{"formula": "W-site Ru paired with a neighbouring Se vacancy in free-standing ML 2H-WSe2", "xc": "hybrid DFT (HSE06)", "remark": "not checked against measurements", "binding energy of the complex for neutral defects (energy cost of separating the pair) [eV]": 1.27}
{"formula": "In2O3 with an amorphous structure", "case": "In atom (bonded to 5 O; to 6 O without the defect; 2.55 Å from the defect) at an O vacancy (charge +2; the missing O was bonded to 4 In; nearest metals In at 2.0 Å, In at 2.4 Å, In at 2.5 Å, In at 2.7 Å and In at 3.2 Å)", "xc": "LAK on r2SCAN geometries", "remark": "such values missed their lab check, which had only other elements; a learned potential made the glass; includes a lasting rearrangement of the glass", "¹¹⁵In C_Q [MHz]": 318}
{"formula": "3C-silicon carbide", "sg": "F-43m", "case": "iron on the silicon site (FeSi), lowest formation energy configuration for each q", "xc": "DFT (r2SCAN)", "remark": "not checked against measurements", "lowest principal value of the force dipole tensor at defect charge q = 0 (positive when it dilates the crystal) [eV]": -1.1, "intermediate eigenvalue of the elastic dipole tensor in charge state 0 (positive for lattice expansion) [eV]": 6.2, "largest principal value of the elastic dipole tensor in charge state 0 (positive for lattice expansion) [eV]": 6.2}
{"formula": "amorphous InGaZnO4", "case": "O atom (bonded to 3 In; 1.83 Å from the defect) at interstitial H (charge -1; as a hydroxyl; nearest metals Ga at 2.5 Å, In at 2.7 Å, In at 2.9 Å, In at 2.9 Å and Zn at 3.0 Å)", "xc": "LAK on r2SCAN geometries", "remark": "such values missed their lab check; a learned potential made the glass; it may ionize in a larger cell; metals trap two of the electrons, and in HSE06 such forms are almost never as stable as charge +1; includes a lasting rearrangement of the glass", "¹⁷O NMR quadrupolar coupling parameter C_Q [MHz]": 3.44}
{"formula": "P21/c HfO2 co-doped with 6.25% Al on the cation sublattice and 3.12% F on the anion sublattice", "case": "fully relaxed Hf30Al2O62F2 supercell, one special quasi-random structure", "xc": "r2SCAN+rVV10", "remark": "not checked against measurements", "short lattice constant of the pseudocubic cell [Å]": 5.085, "intermediate pseudocubic lattice parameter [Å]": 5.131, "longest pseudocubic lattice parameter [Å]": 5.286}
{"formula": "hydroxylated α-cristobalite SiO2(101) (single silanols, 4.9 OH/nm²)", "case": "band of the O-H stretch of OH bonded to Si (2 modes per cell) at the reacting site before the step O-H* + Si(nPr)Cl3 → O-Si(nPr)Cl2* + HCl, slab model with a cell area of 1.6 nm²", "xc": "rev-vdW-DF2", "remark": "such values missed their lab check in r2SCAN+rVV10", "intensity-weighted average harmonic wavenumber [1/cm]": 3622}
{"formula": "4-layer WS2 with AbA BcB CbC AcA stacking", "case": "site letters run upward through the stack, cations lowercase and anions uppercase", "xc": "DFT (LDA)", "remark": "not checked against measurements", "VB edge position relative to E_vac on the upper side [eV]": -5.242, "CB edge position vs. top vacuum level [eV]": -4.244}
{"formula": "gas-phase reaction WCl5 + Si(OCH3)(OSiH3)3 → W(OSi(OSiH3)3)Cl4 + CH3Cl", "case": "second reactant: a molecular model of a methoxy group; surface modeled: silica", "xc": "transition-state theory with Eckart tunneling on ωB97M-V//ωB97X-D3(BJ)", "remark": "not checked against measurements; strong spin-orbit coupling is left out", "high-pressure-limit log₁₀(reaction efficiency per collision) at 100 °C": -21.7, "high-pressure-limit log₁₀(reaction efficiency per collision) at 200 °C": -18.5, "high-pressure-limit log₁₀(reaction efficiency per collision) at 300 °C": -16.4, "high-pressure-limit log₁₀(reaction efficiency per collision) at 400 °C": -14.8}
{"formula": "amorphous In-Ga-Zn oxide (In:Ga:Zn = 3:1:2)", "case": "O atom (bonded to 4 In and 1 Zn at 2.11 to 2.49 Å), defect-free, quenched sample 6", "xc": "DFT (r2SCAN)", "remark": "such values missed their lab check; a learned potential made the glass; the sign means little, as η is near 1", "¹⁷O NMR quadrupolar coupling parameter C_Q [MHz]": -2.10, "η (EFG)": 0.92}
{"formula": "Cu (copper)", "sg": "Fm-3m", "case": "kink in the [1-10]-oriented step on the (110) surface, unreconstructed, from vicinal (15 17 -3), kink spacing 7.6 Å, terrace width 9.5 Å, averaged over Cu atoms with coordination number 9 (cutoff 3.03 Å)", "xc": "DFT-PBEsol", "outward relaxation perpendicular to the vicinal surface relative to the bulk-terminated position [Å]": -0.01, "mean signed deviation of bond lengths from their bulk values [%]": -0.7, "occupied d-band center relative to the Fermi level [eV]": -2.57}
{"formula": "elementary step SiHI2* → SiI2* + H* on the Ni-terminated (100) surface of δ-Ni2Si (axes b < a < c)", "xc": "optB88-vdW//rev-vdW-DF2", "remark": "not checked against measurements; a bond is so stretched that an adsorbate may be little more than its pieces", "ΔrE for separately adsorbed species [eV]": 0.00}
{"formula": "otherwise clean Si0.75Ge0.25(001)-2×1, strained to the lattice of Si (−1.0%)", "case": "reaction H* + H* → H2(g) (recombinative desorption) at neighbouring atoms of two dimers in one row (Ge-H and Ge-H), 2.36 nm² cell", "xc": "rev-vdW-DF2//r2SCAN+rVV10", "remark": "r2SCAN+rVV10 missed its lab check on barriers; one random arrangement of the alloy", "activation energy [eV]": 1.21, "Eb,rev referenced to the adsorbed products [eV]": 0.60}